According to CCSD(T)//ωB97X-D3(BJ), gaseous SiMe3(OH) (name: hydroxytrimethylsilane) (remark: not checked against measurements) has a vertical ionization energy of 10.43 eV and an adiabatic ionization energy of 9.46 eV.

At the LAK on r²SCAN geometries level, an O atom (bonded to 2 In, 1 Ga and 1 Zn; 3.42 Å from the defect) at interstitial H (charge -1; as a hydroxyl; nearest metals Zn at 2.4 Å, In at 2.6 Å, In at 3.0 Å, Ga at 3.2 Å and Ga at 3.2 Å) in low-density amorphous structure of InGaZnO4 at 5.24 grams per cubic centimetre (remark: such values missed their lab check; a learned potential made the glass; metals trap two of the electrons, and in HSE06 such forms are almost never as stable as charge +1; includes a lasting rearrangement of the glass) shows a quadrupole coupling C_Q of ¹⁷O of -3.26 MHz.

At the r²SCAN+rVV10 level, methanesulfonic acid adsorbed on clean Ru(0001) (1.01 nm² supercell) (remark: a lower, reacted state exists) shows a shortest distance from the molecule's O to the surface's Ru of 2.29 Å, an elongation of the molecule's most stretched O-H bond on adsorption of 6 % and a net Bader charge of the adsorbed molecule of -0.06 e.

According to RPBE on rescaled rev-vdW-DF2 geometries, the PtSi(011) slab with one As atom substituted at the Pt site 4.0 Å below its Si-terminated surface (indexed with b < a < c) (remark: the same calculation in rev-vdW-DF2 missed its lab check on pure metals) has a substitution energy (As taken from gaseous AsH3 minus 3/2 H2, Pt returned to solid Pt) of 2.76 eV.

According to PBE0-D3(BJ), the gas-phase reaction GaMe2(NiPr2) → GaMe2 + NiPr2 has a Ga-N distance to the leaving ligand in the reactant of 1.829 Å, a total Wiberg-Mayer bond order to the leaving ligand of 1.02, a relaxed force constant of the bond that breaks of 337 N/m, a Bader charge on the leaving ligand in the reactant of -0.54 e and an electronic dissociation energy to unrelaxed fragments of 343 kJ/mol.

According to r²SCAN+rVV10, the reaction Hf(NMe2)2* + Cl* + HNMe2(g) → Hf(NMe2)3* + HCl(g) at a top Hf atom (originally bonded to 4 O and 3 Cl) on chlorinated m-HfO2(-111), Cl areal density 9.2 × 10¹⁴ cm⁻² (1.31 nm² surface cell) (remark: not checked against measurements; includes the strain of a crowded layer; may include a rearrangement of the surface) has a reaction energy of the ligand's uptake of 1.40 eV.

At the r²SCAN on r²SCAN+rVV10 geometries level, one HF molecule in amorphous SiCN:H with a hydrogen content of 39 at.% (simulation cell Si36N22C28H54) (lowest-energy solute site in one amorphous cell, centred 1.76 Å from the nearest atom of the solute-free host, minimum solute–host separation r(H–N) = 1.41 Å) (remark: not checked against measurements; the glass is a bond-switching model; for the intact gas, which may also react with the glass) shows a solution energy (from the free gas, negative if bound) of -0.63 eV.

According to LAK ΔSCF on r²SCAN geometries, a Ga atom (with a share of the trapped electrons; neighbours O at 1.82, 1.87 and 1.93 Å; nearest metal Ga at 2.34 Å; 4.9 Å from the defect) at interstitial H (charge -1; as a hydroxyl; nearest metals Ga at 2.4 Å, Zn at 2.5 Å, Zn at 2.6 Å, Zn at 2.7 Å and Ga at 2.9 Å) in amorphous indium gallium zinc oxide with an atomic ratio of In:Ga:Zn = 1:3:6 (remark: not checked against measurements; a learned potential made the glass; metals trap two of the electrons, and in HSE06 such forms are almost never as stable as charge +1; includes a lasting rearrangement of the glass; without the cell's charged background, about 0.2 eV higher per unit of positive charge) has a core-level Ga 2p binding-energy shift (relative to its element's mean in the defect-free film) of -0.52 eV.

At the r²SCAN+rVV10 + harmonic transition-state theory on rescaled r²SCAN geometries and vibrations level, oxygen hopping between interstitial positions in ScAl (Pm-3m, cubic) (H2O/H2 atmosphere at 1 bar per gas, treated as a dilute solid solution with no compound precipitation) (remark: not checked against measurements; beyond the dilute limit, so only a formal value) shows a log10 of the permeability in atoms/(m s) (100 °C) of 25.9, a log10 of the permeability in atoms/(m s) (400 °C) of 23.6 and a log10 of the permeability in atoms/(m s) (800 °C) of 22.7.

At the r2SCAN level, Cl occupying Ni sites at the coincidence-lattice interface of NiAl(110) against Si-terminated SiC(111) of the 3C polytype (most stable solute position, Γ = 1/1.16 atoms/nm², 10:14 interface supercell, twisted by 10.9°, SiC lattice strained 1.4% and -0.6%) (remark: an idealized interface, with no sites tried inside the SiC) shows a shortest Cl-Si distance from the solute of 2.15 Å, a shortest Cl-Al distance from the solute of 2.26 Å, a shortest Cl-Ni distance from the solute of 2.39 Å, a shortest Cl-C distance from the solute of 2.91 Å, a Bader charge of the Cl solute of -1.03 e and a Hirshfeld magnetic moment of the Cl solute of 0.00 μB.

At the rev-vdW-DF2 level, OH adsorbed on Al-terminated γ-TiAl(110) (surface cell area 1.37 nm²) (remark: not checked against measurements; the surface itself rearranges; lies above a mixture of thinner and denser layers in rev-vdW-DF2) shows a mean formation energy per adsorbate (4.4 per nm², against H2O(g) and H2(g)) of -1.43 eV and a mean formation energy per adsorbate (6.6 per nm², against H2O(g) and H2(g)) of -1.44 eV.

At the PBEsol level, the Σ25 (710)[001] symmetric tilt grain boundary in fcc Rh (remark: not checked against measurements) shows a work of separation of 4.25 J/m².

At the r²SCAN+rVV10 level, an inhibitor layer of FC6H4NH2 (bound by FC6H4NH2 + OH* → C6H5NF* + H2O) on amorphous SiO2 surface with an OH density of 4.1 nm⁻² (1.45 nm² surface unit cell, packing density 0.7 molecules/nm²) (remark: one patch of a glass that a learned potential made; the slab has a lower form; this layer may not form) shows a highest occupied level of the slab (relative to vacuum) of -5.46 eV and a lowest unoccupied level of the slab (relative to vacuum) of -1.70 eV.

At the HSE06 level, the vacancy–vacancy complex (v_Ga–v_P) in cubic GaP (ground-state configuration in each charge state) (remark: not checked against measurements) shows a relaxation volume (charge 0) of 1.3 Å³, a slope of the formation energy with tensile biaxial strain in the (001) plane (charge 0) of -8 meV/%, a slope of the formation energy with tensile strain under uniaxial stress along [110] (charge 0, minimum over orientations) of -21 meV/% and a slope of the formation energy with tensile strain under uniaxial stress along [110] (charge 0, maximum over orientations) of 13 meV/%.

At the rev-vdW-DF2//r²SCAN+rVV10 level, diethyl disulfide adsorbed on clean Cu(111) (0.88 nm² supercell) (remark: this method missed its lab check on desorption; crowded by its periodic images) shows a molecular adsorption energy (negative if bound) of -1.13 eV.

According to HSE06 on r²SCAN+rVV10 geometries, a free-standing (110) slab of tetragonal (P42/nmc) ZrO2 with 6 cation layers (Miller indices based on a 3.6 × 3.6 × 5.2 Å unit cell, relaxed in-plane lattice constants, areas taken before relaxation, unpassivated) (remark: not checked against measurements) has a surface energy (mean of both faces) of 1.68 J/m², an energy relative to the bulk monoclinic (P21/c) phase of 556.8 meV per cation, an energy of the crystal that it was cut from relative to the bulk monoclinic (P21/c) phase of 95.3 meV per cation and a magnitude of the difference between its faces' vacuum levels of 0.02 eV.